First-principles data

r2SCAN meta-GGA run on TiSi2 in Fddd, one Cl atom captured by the Ti monovacancy, 4 Ti and 6 Si neighbouring Cl, after migration of one Si from its own sublattice to that of Ti finished: nearest Cl–Ti separation = 2.44 Å, nearest Cl–Si separation = 2.74 Å, off-centre distance of chlorine from the closest ideal silicon site (vacated) = 0.09 Å